Calculated properties

r²SCAN run on Be2SiP2Se (I-4m2) finished: E_form = -0.6 eV per atom
r²SCAN run on Na2PdH4 (P42/mnm) finished: net magnetization = 0.0 μ_B/atom
r²SCAN run on MgNb2O6 (R3) finished: modulus of rigidity (G) = 56 GPa, Young modulus = 145 GPa
r²SCAN run on Ag2ZnTiTe4 (I-42m) finished: E_form = -0.4 eV per atom
r2SCANh run on AlNb3O6 (P6322) finished: total (electronic + ionic) dielectric constant = 13
r²SCAN run on AcAlO3 (Pm-3m), (310) surface finished: specific surface energy = 1.8 J/m²
HSE06, on the structure from r2SCAN, of the electrons alone, at long wavelengths run on Sr2Ru3O8 (C2/m) finished: optical anisotropy Δn = 0.643, refr. index = 2.283
r²SCAN run on ordered Sr0.5Ca0.5TiPd2Sb2 (I-4) finished: E_form = -0.8 eV per atom
r2SCAN+D4 with the gap of HSE06, with independent particles run on La2HPO2 (Imm2) finished: thin-film extinction coefficient (k) at λ = 193 nm = 1.16, film RI at 193 nm = 2.50
HSE run on ordered Sr0.5Ca0.5PbO3 (R3) finished: calculated minimum vertical gap between the valence and conduction bands = 3.09 eV, crystallographic density Dx = 7.06 g/cm3, ΔE vs. competing phases = 11 meV/atom
r²SCAN run on La3InPo6 (Cmc21), temperature: 300 finished: κL along the highest-κ direction at 300 K (r2SCAN, BTE) = 1.06 W m⁻¹ K⁻¹, isotope-pure κph at T = 300 K, averaged over directions (BTE, r2SCAN) = 0.98 W m⁻¹ K⁻¹, relative weight of four-phonon processes in the scattering of heat-conducting phonons at 300 K (r2SCAN Boltzmann transport) = 7.5 %, κ-weighted median phonon MFP (r2SCAN, BTE, 300 K) = 55.0 nm, r2SCAN-BTE κl ∥ a at 300 K = 1.06 W m⁻¹ K⁻¹, b-axis κl at T = 300 K obtained by solving the BTE with the r²SCAN functional = 0.90 W m⁻¹ K⁻¹
r²SCAN run on NdNiGe2(001) slab (Cmcm), non-spin-polarized finished: specific surface energy = 1.1 J/m²
r²SCAN run on ordered Cs1.5K0.5HfO3 (Ama2) finished: net magnetization = 0.0 μ_B/atom
r²SCAN run on ordered TcGa0.5Al0.5Ge (P4mm) finished: crystallographic density Dx = 8.52 g/cm3, ΔE vs. competing phases = 1 meV/atom, cohesive energy = 4.81 eV per atom
r²SCAN run on Li3Al4AsS6 (R3) finished: crystallographic density Dx = 2.32 g/cm3, ΔE vs. competing phases = 5 meV/atom, cohesive energy = 4.18 eV per atom
r²SCAN run on LaMn2NTe2 (Imm2) finished: maximum magnetic moment on an individual atom = 3.54 μ_B, magnetic polarization J = 0.00 T, energy advantage of parallel spin alignment over the best alternative arrangement = -209 meV per magnetic atom
r²SCAN run on spinel magnesium cobaltite, temperature: 300, grain: 1000 finished: phonon thermal conductivity along the c axis at 300 K from r2SCAN Boltzmann transport calculations = 64.24 W m⁻¹ K⁻¹
r²SCAN run on MgSi4(CN2)3N4(10-1) slab (P2) finished: specific surface energy = 1.3 J/m²
Boltzmann equation in PET-MAD, on a structure that the potential relaxed and DFT didn't run on Ga2SiO5 (P21/m), temperature: 300 finished: ratio of coherences' conductivity κC to total lattice thermal conductivity at 300 K (Boltzmann equation, machine-learned force field) = 2.76 %, 4ph share of the total scattering rate of heat-carrying phonons at 300 K (phonon BTE with an ML potential) = 9.5 %, mean free path above which phonons carry half of the heat at 300 K (Boltzmann transport, machine-learned potential) = 70.8 nm, lattice contribution to the a-axis thermal conductivity at 300 K (MLFF + BTE) = 9.33 W m⁻¹ K⁻¹, κL along b at 300 K (BTE, MLIP) = 16.67 W m⁻¹ K⁻¹, κph ∥ c (300 K, BTE, ML potential) = 9.16 W m⁻¹ K⁻¹
r2SCANh run on mercury(II) metavanadate (C2/m) finished: E_form = -2.1 eV per atom
HSE run on CsAg3S2 (P-3m1) finished: calculated band gap = 3.0 eV
r²SCAN run on DyTaB4(10-13) slab (P6/mmm) finished: specific surface energy = 2.8 J/m²
HSE06, with r2SCAN's spin-orbit correction run on BiAl2Se4 (P4/nnc) finished: calculated photodiode band gap = 2.13 eV
r2SCANh run on Bi2ZrTiO7 (P41) finished: E_form = -2.5 eV per atom
GGA-PBEsol run on Sc2InC (P63/mmc) finished: E_form = -0.6 eV per atom
HSE run on GaSiAsSe (P-6m2) finished: calculated band gap = 1.1 eV
r2SCAN+rVV10 run on sodium cadmium phosphate (Pnma) finished: net magnetization = 0.0 μ_B/atom
HSE run on gamma-magnesium hydride (Pbcn) finished: calculated minimum vertical gap between the valence and conduction bands = 4.85 eV, crystallographic density Dx = 1.47 g/cm3, ΔE vs. competing phases = -219 meV/atom; vs experiment: MgH2 (tetragonal, P42/mnm): density = 1.45 g/cm³ (298 K)
r²SCAN run on Cu14ZnSi4 (I-42d) finished: avg. imaginary dielectric constant from band-to-band transitions (800–2500 nm) = 51.3, mean absorption cross section per unit volume of a small sphere in water at wavelengths from 700 to 1350 nm = 4.6 μm² per μm³, mean absorption cross section per unit volume of a small sphere in water at wavelengths from 400 to 700 nm = 16.8 μm² per μm³
r2SCAN with the coupling to phonons run on La4S2Br3 (P-3m1) finished: Sommerfeld constant from r2SCAN with any spin-orbit coupling correction included = 18.53 mJ/(mol K²)
HSE run on Ag2PdO3 (Imma) finished: calculated minimum vertical gap between the valence and conduction bands = 0.92 eV
r²SCAN run on W12Si23Bi4As (P4/nmm) finished: net magnetization = 0.0 μ_B/atom